Computed values

When GeSiS3 in P21/c is calculated with r2SCAN meta-GGA, the net magnetization is 0.00 μ_B/atom. We ran vdW-DF3-opt2 on InGeSe3 in R-3 and found that its net magnetization is 0.00 μ_B/atom. When Sm3SbO7 in Cmcm is calculated with r2SCAN meta-GGA (remark: 4f moments left out), the net magnetization is 0.00 μ_B/atom. When CuBe35Se36 in Cm is calculated with r2SCAN meta-GGA, the net magnetization is 0.00 μ_B/atom. When Mn4Fe3Al in P4mm is calculated with r2SCAN meta-GGA, the net magnetization is 0.00 μ_B/atom. We ran r²SCAN+rVV10 on CaGaAlSe4 in Ama2 and found that its net magnetization is 0.00 μ_B/atom. When BaAg3Sb2 in C2/m is calculated with r²SCAN+rVV10, the net magnetization is 0.00 μ_B/atom. We ran r2SCAN meta-GGA on Tb3GaO6 in Cmc21 (remark: 4f moments left out) and found that its net magnetization is 0.00 μ_B/atom. We ran r2SCAN meta-GGA on ScNiSn in Pnma and found that its net magnetization is 0.00 μ_B/atom. We ran DFT (PBEsol) on Hf4N3 in R3m (remark: the magnetic order is undecided) and found that its net magnetization is 0.09 μ_B/atom. When LaN in I4mm is calculated with r2SCAN meta-GGA, the net magnetization is 0.00 μ_B/atom. When MoTe in P63/m is calculated with r²SCAN+rVV10, the net magnetization is 0.00 μ_B/atom.